DFT results

Within DFT (PBEsol), NiFe3B4 (Pm, No. 6) is found to have an E_f of -0.43 eV/atom. Within r²SCAN+SOC, ThWB4 (Cmmm) (remark: doubtful: it includes the strain energy of another functional's geometry) is found to have an E_f of -0.55 eV/atom.